{"compound": "YbB6", "space_group": "Pm-3m", "system": "electrons", "method": "r²SCAN with spin–orbit coupling", "remark": "The undoped crystal's own electrons and holes change the coefficient by 10 μV/K or more up to 10²¹ per cm³ at 300 K, up to 10²¹ at 600 K and up to 10²¹ at 900 K, and the second set's often at heavier doping and lower temperature too. Those values hang on the gap, and on giving electrons and holes the same relaxation time. r2SCAN usually makes a gap too narrow", "Seebeck coefficient at 300 K (doping 1e+18 per cm³) [μV/K]": -121, "Seebeck coefficient at 300 K (doping 1e+19 per cm³) [μV/K]": -120, "Seebeck coefficient at 300 K (doping 1e+20 per cm³) [μV/K]": -118, "Seebeck coefficient at 300 K (doping 1e+21 per cm³) [μV/K]": -90}
{"compound": "monoclinic Ba2Sr(BO3)2", "space_group": "C2/m, #12", "system": "hole-type charge carriers", "method": "r²SCAN with spin–orbit coupling", "Seebeck coefficient at 300 K (doping 1e+18 per cm³) [μV/K]": 675, "Seebeck coefficient at 300 K (doping 1e+19 per cm³) [μV/K]": 477, "Seebeck coefficient at 300 K (doping 1e+20 per cm³) [μV/K]": 281, "Seebeck coefficient at 300 K (doping 1e+21 per cm³) [μV/K]": 118}
{"compound": "orthorhombic DySI", "space_group": "Pmmn, #59", "system": "electron carriers", "method": "HSE06", "Seebeck coefficient at 300 K (doping 1e+18 per cm³) [μV/K]": -612, "Seebeck coefficient at 300 K (doping 1e+19 per cm³) [μV/K]": -418, "Seebeck coefficient at 300 K (doping 1e+20 per cm³) [μV/K]": -250, "Seebeck coefficient at 300 K (doping 1e+21 per cm³) [μV/K]": -112}
{"compound": "tetragonal yttrium rhodium germanide (YRh2Ge2)", "space_group": "I4/mmm, #139", "system": "Y 3d core level, reference: yttrium, in space group 194", "method": "r2SCAN", "binding energy from the Fermi level [eV]": 156.51, "binding energy shift [eV]": 0.71, "initial state part of the shift [eV]": 0.50, "screening part of the shift [eV]": 0.21}
{"compound": "Ca(OH)2", "space_group": "P21/c", "method": "r2SCAN", "rms displacement along one axis at 0 K (Ca) [Å]": 0.049, "rms displacement along one axis at 0 K (O) [Å]": 0.065, "rms displacement along one axis at 0 K (H) [Å]": 0.140}
{"compound": "orthorhombic Cu(AsF6)F", "space_group": "Imma, #74", "method": "r2SCAN", "vibrational free energy (50 K) [meV/atom]": 60, "vibrational free energy (100 K) [meV/atom]": 57, "vibrational free energy (200 K) [meV/atom]": 44, "vibrational free energy (298 K) [meV/atom]": 23, "vibrational free energy (600 K) [meV/atom]": -78, "vibrational free energy (1000 K) [meV/atom]": -268}
{"compound": "tetragonal Hg4CdTeSe4", "space_group": "I-4m2, #119", "method": "r²SCAN+rVV10", "computed band gap with spin-orbit coupling [eV]": 0.00}
{"compound": "orthorhombic magnesium orthosilicate (Mg2SiO4)", "space_group": "Cmc21, #36", "method": "r2SCAN", "remark": "signs depend on the cell's orientation", "second-harmonic coefficient (d31) [pm/V]": -0.23, "second-harmonic coefficient (d32) [pm/V]": -0.09, "second-harmonic coefficient (d33) [pm/V]": -0.05}
{"compound": "tetragonal calcium ruthenium arsenide (CaRu2As2)", "space_group": "I4/mmm, #139", "method": "r2SCAN", "mean phonon frequency (Ca) [cm-1]": 146, "mean phonon frequency (Ru) [cm-1]": 180, "mean phonon frequency (As) [cm-1]": 202}
{"compound": "tetragonal barium hafnium oxide (Ba3Hf2O7)", "space_group": "I4/mmm, #139", "system": "electron carriers", "method": "HSE06 with spin–orbit coupling", "highest power factor over relaxation time (with a coefficient of at least 100 microvolt per K, 300 K) [×10¹⁰ W/(m K² s)]": 9.9}
{"compound": "2H-molybdenum diselenide", "space_group": "P63/mmc, #194", "system": "Mo 3d core level, reference: molybdenum, in space group 229", "method": "r2SCAN", "binding energy from the valence band top [eV]": 228.24, "binding energy shift [eV]": 0.34, "initial state part of the shift [eV]": 0.21, "screening part of the shift [eV]": 0.13}
{"compound": "orthorhombic Sc3BO6", "space_group": "Cmc21, #36", "method": "r2SCAN", "rms displacement along one axis at 0 K (Sc) [Å]": 0.040, "rms displacement along one axis at 0 K (B) [Å]": 0.050, "rms displacement along one axis at 0 K (O) [Å]": 0.052}
{"compound": "monoclinic barium tungsten oxide (Ba2W3O10)", "space_group": "C2/m, #12", "method": "r²SCAN+U", "remark": "without LO-TO splitting", "top optical phonon [cm-1]": 901}
{"compound": "tetragonal chromium tantalate (CrTaO4)", "space_group": "I41md, #109", "method": "r²SCAN+U and HSE06", "remark": "signs depend on the cell's orientation", "piezoelectric stress coefficient (e15) [C/m²]": -0.48, "piezoelectric stress coefficient (e31) [C/m²]": 0.17, "piezoelectric stress coefficient (e33) [C/m²]": -0.36}
{"compound": "monoclinic ZnGeAsP", "space_group": "Cc, #9", "method": "r2SCAN", "powder d [pm/V]": 109, "largest d with pump and harmonic polarised alike [pm/V]": 163, "Miller ratio [pm/V]": 0.086}
{"compound": "monoclinic barium silver tungsten oxide (Ba2AgWO6)", "space_group": "C2/m, #12", "method": "r²SCAN and HSE06", "electronic permittivity": 5.95, "ionic permittivity": 24.6, "refractive index": 2.44, "birefringence": 0.579, "reflectance below the gap": 0.175, "electronic polarisability [Å³ per formula unit]": 21.7}
{"compound": "cubic TmAuSn intermetallic", "space_group": "F-43m, #216", "system": "electron carriers", "method": "HSE06", "Seebeck coefficient at 900 K (doping 1e+18 per cm³) [μV/K]": 0, "Seebeck coefficient at 900 K (doping 1e+19 per cm³) [μV/K]": -25, "Seebeck coefficient at 900 K (doping 1e+20 per cm³) [μV/K]": -167, "Seebeck coefficient at 900 K (doping 1e+21 per cm³) [μV/K]": -88}
{"compound": "orthorhombic yttrium indium oxide", "method": "r2SCAN", "strongest Raman line [cm-1]": 420, "strongest Raman line percent of area": 16, "strongest Raman line efficiency [×10⁻⁹ per cm per sr]": 42, "total Raman efficiency [×10⁻⁹ per cm per sr]": 260, "mean electronic permittivity": 4.22}
{"compound": "rhombohedral Bi2GeSe4", "space_group": "R3m, #160", "system": "electron carriers", "method": "r²SCAN with spin–orbit coupling", "remark": "The undoped crystal's own electrons and holes change the coefficient by 10 μV/K or more up to 10¹⁹ per cm³ at 300 K, up to 10²⁰ at 600 K and up to 10²⁰ at 900 K, and the second set's often at heavier doping and lower temperature too. Those values, of which some even have their sign reversed, hang on the overlap, and on giving electrons and holes the same relaxation time. r2SCAN can close a real gap. HSE06 gives these bands a gap of 0.03 eV", "highest power factor over relaxation time (300 K) [×10¹⁰ W/(m K² s)]": 9.5, "highest power factor over relaxation time (600 K) [×10¹⁰ W/(m K² s)]": 24, "highest power factor over relaxation time (900 K) [×10¹⁰ W/(m K² s)]": 36}
{"compound": "orthorhombic strontium yttrium sulfide (SrY2S4)", "space_group": "Pnma, #62", "system": "electron carriers", "method": "HSE06 with spin–orbit coupling", "Seebeck coefficient at 900 K (doping 1e+18 per cm³) [μV/K]": -573, "Seebeck coefficient at 900 K (doping 1e+19 per cm³) [μV/K]": -376, "Seebeck coefficient at 900 K (doping 1e+20 per cm³) [μV/K]": -189, "Seebeck coefficient at 900 K (doping 1e+21 per cm³) [μV/K]": -66}
{"compound": "monoclinic Ca2ZnPN", "space_group": "P21/m, #11", "system": "hole-type charge carriers", "method": "HSE06 with spin–orbit coupling", "Seebeck coefficient at 300 K (doping 1e+18 per cm³) [μV/K]": 434, "Seebeck coefficient at 300 K (doping 1e+19 per cm³) [μV/K]": 242, "Seebeck coefficient at 300 K (doping 1e+20 per cm³) [μV/K]": 91, "Seebeck coefficient at 300 K (doping 1e+21 per cm³) [μV/K]": 20}
{"compound": "KLaTe2", "space_group": "R-3m", "method": "r²SCAN+rVV10 and r²SCAN", "electron Frohlich coupling": 1.83, "electron polaron binding [meV]": 38, "electron polaron mass [m_e]": 0.82, "hole Frohlich coupling": 1.95, "hole polaron binding [meV]": 40, "hole polaron mass [m_e]": 1.1}
{"compound": "tetragonal Al2GeS", "space_group": "I-42d, #122", "system": "at 600 K", "method": "r2SCAN", "frequency below which heat is carried (50%) [cm-1]": 54, "frequency below which heat is carried (90%) [cm-1]": 134}
{"compound": "monoclinic platinum tin selenide (PtSnSe4)", "space_group": "C2/m, #12", "method": "r²SCAN+rVV10", "computed least direct gap with spin-orbit coupling [eV]": 1.29}